amorphous In38Ga33Zn29 oxide was studied in r2SCAN+rVV10 (remark: a learned potential made the glass), where its Cahill-Pohl minimum thermal conductivity at room temperature equals 0.95 W m-1 K-1, its high-temperature k_min from the Cahill model equals 1.1 W m-1 K-1, its longitudinal elastic wave speed equals 5.15 km s⁻¹ and its shear sound velocity equals 2.58 km s⁻¹.
Within r2SCAN+rVV10, glassy Ge–Sb–Te (8 at.% Ge, 9 at.% Sb and 83 at.% Te) (remark: a learned potential made the glass) is found to have a c_v (harmonic, 100 K) of 0.171 J g⁻¹ K⁻¹, a c_v (harmonic, 150 K) of 0.187 J g⁻¹ K⁻¹, a c_v (harmonic, 200 K) of 0.194 J g⁻¹ K⁻¹, a c_v (harmonic, 250 K) of 0.197 J g⁻¹ K⁻¹, a c_v (harmonic, 300 K) of 0.199 J g⁻¹ K⁻¹ and a c_v (harmonic, 400 K) of 0.201 J g⁻¹ K⁻¹.